Calculated properties

crystal & symmetry & measured & theory & theoretical band-gap energy [eV] \\
\hline
VFe$_{14}$Al & Cmmm, no. 65 & - & DFT (r2SCAN) & 0.00 \\
V$_{12}$Pt$_3$Ga & Pmmm, no. 47 & - & DFT (r2SCAN) & 0.00 \\
Ca$_2$PbHfO$_6$ & P2$_1$/c, no. 14 & - & hybrid DFT (HSE06) & 3.90 \\
Zr$_3$AlB$_4$ & Pmmm, no. 47 & - & DFT (r2SCAN) & 0.00 \\
Sc$_2$S$_3$ & P$\bar{1}$, no. 2 & Sc2S3 (Fddd): band gap = 2.8 eV & hybrid DFT (HSE06) & 2.22 \\
C$_{24}$H$_{30}$N$_4$NiO$_2$ & P$\bar{1}$, no. 2 & - & r²SCAN+rVV10 & 2.04 \\
KCaCrBr6 & P-31c & - & hybrid DFT (HSE06) & 3.33 \\
YScGa & Pnma & - & DFT (r2SCAN) & 0.00 \\